Computed values

Q: What does optB88-vdW give for CdHg4SeS2Te2 [Cm]?
A: The E_form is -0.33 eV/atom.

Q: What does r2SCAN+D3(BJ)-ATM+SOC give for IrRhPt10 [I4/mmm]?
A: The E_form is 0.01 eV/atom.

Task: estimate the AM05 result for TiPdGe [P-62m].
Answer: E_form -0.75 eV/atom

Task: estimate the LAK result for LaWN3 [Pm] (remark: doubtful: it includes the strain energy of another functional's geometry).
Answer: E_form -1.17 eV/atom

Task: estimate the LDA result for Ga5AgS8 [F-43m].
Answer: E_form -0.69 eV/atom

Task: estimate the r2SCAN+rVV10 result for ZrRuFeSi [F-43m].
Answer: E_form -0.52 eV/atom

Q: What does r²SCAN give for CoNiGe4 [R-3m]?
A: The E_form is -0.08 eV/atom.

Task: estimate the r²SCAN result for Ti3Mo2WB6 [C2].
Answer: E_form -0.85 eV/atom

Q: What does r²SCAN give for V2PdC [R3m]?
A: The E_form is -0.50 eV/atom.

Measurements on Cu3Zn (phase not stated) find a formation enthalpy of -30.1 kJ/mol (298 K).
Q: What does SOGGA11 give for Cu3Zn [P4/mmm]?
A: The E_form is -0.03 eV/atom.

Task: estimate the PET-OMAD-S+D3(BJ) (machine-learned potential) result for Cu2SbPS8 [C2].
Answer: E_form -0.10 eV/atom

Task: estimate the PET-OMAD-S (machine-learned potential) result for CaAg3Al2 [Cmmm].
Answer: E_form -0.29 eV/atom

Task: estimate the r²SCAN result for LuCuGe [P63mc].
Answer: E_form -0.72 eV/atom

Q: What does PET-MAD-S 1.6 (machine-learned potential) give for MgZrZn2 [P4/mmm]?
A: The E_form is -0.23 eV/atom.

Q: What does HSE give for Ga3AlPSb3 [R3m]?
A: The E_form is -0.27 eV/atom.

Q: What does r²SCAN give for WTi2O6 [C2] (remark: doubtful)?
A: The E_form is -2.61 eV/atom.